Simulation summary

Mo (space group No. 229), interstitial-substitutional O-S pair (S on the Mo site), pair at 2.79 Å in a cell of 108 lattice sites, no bridging host atoms, 5 Mo in the first shell of O
functional: RPBE on rescaled r²SCAN geometries
remark: not checked against measurements; the interaction reaches far, so further shells and periodic images may matter
pair binding energy (positive when binding is favorable): 1.179 eV

Cu (space group No. 225), substitutional Mn-Cl pair (both on Cu sites), cell with 108 lattice sites, actual separation 4.44 Å, nominal site separation 4.37 Å, 2 mutual host neighbours
functional: PBEsol on rescaled r²SCAN geometries
remark: the same calculation in r2SCAN missed its lab check on indium's pairs in Cu and Ag
pair binding energy (positive when binding is favorable): 0.033 eV

single Cs atom on suspended 1H-MoS$_{2}$ monolayer with a 21.8° 5-7 tilt grain boundary having S-S bonds
functional: RPBE on r²SCAN+rVV10 geometries
remark: the same calculation in r2SCAN+rVV10 missed its lab check
adsorption energy at the most stable site, relative to the isolated atom (positive = bound): 2.49 eV
saddle-point energy for passing through, measured from the free-atom limit: 7.77 eV
energy change from an adatom on the pristine sheet to the most stable site: -1.11 eV
saddle-point energy for permeation through the sheet, relative to an adatom on the pristine sheet: 9.15 eV

Ru (space group P63/mmc), F-H pair (F off-centre on a vacant Ru site and interstitial H), 96-site supercell, 2.05 Å apart, sharing no host neighbours, F beside 3 Ru, H beside 3 Ru
functional: r²SCAN
remark: not checked against measurements; may include binding to the vacancy beside F; the interaction reaches far, so further shells and periodic images may matter
pair binding energy (positive when binding is favorable): 0.468 eV

one Nb atom on free-standing pristine monolayer 1T-SnS2
functional: RPBE on r²SCAN+rVV10 geometries
remark: the same calculation in r2SCAN+rVV10 missed its lab check; may not be converged; a lower state that displaces an atom of the sheet isn't counted
adsorption energy at the most stable site, relative to the isolated atom (positive = bound): 5.13 eV

NiSi (space group No. 62), pair of substitutional As on the Si site and off-centre substitutional N on the Ni site, MnP-type, supercell with 96 lattice sites, 3.14 Å apart after relaxation, sites 2.39 Å apart in the perfect lattice, no host neighbours in common, N next to 3 Si and 1 Ni atoms
functional: RPBE on rescaled r²SCAN geometries
remark: not checked against measurements; may include binding to the vacancy beside N; the interaction reaches far, so further shells and periodic images may matter
pair binding energy (positive when binding is favorable): 0.248 eV

RuAl (space group No. 221), complex formed by two interstitial carbon atoms, CsCl-structured host, 108-site supercell, separation 5.24 Å, disjoint first-neighbour shells, both C in 2 Al, 4 Ru environments
functional: RPBE on rescaled r²SCAN geometries
remark: not checked against measurements
pair binding energy (positive when binding is favorable): -0.039 eV